DFT results

[rev-vdW-DF2] NH2 on Ru(10-15) precovered with 1.8 ethylbenzene molecules per nm², 1.69 nm² cell, PhEt: ethylbenzene: shortest bond from adsorbate N to surface Ru = 2.09 Å, longest N-H bond length within the adsorbate = 1.03 Å